Computed values

With DFT-r2SCAN, we obtain for an ordered alloy with Si on 1 of 8 In sites in InP (F-43m) (neutral In7SiP8 cell of symmetry F-43m, in shear on (111) along [11-2], other stresses relaxed) a true shear stress (at 21% shear strain) of 2.72 GPa, a true shear stress (at 24.5% shear strain) of 3.07 GPa, a true shear stress (at 28% shear strain) of 3.35 GPa, a true shear stress (at 31.5% shear strain) of 3.53 GPa, a true shear stress (at 35% shear strain) of 3.62 GPa and a true shear stress (at 37.1% shear strain) of 3.63 GPa.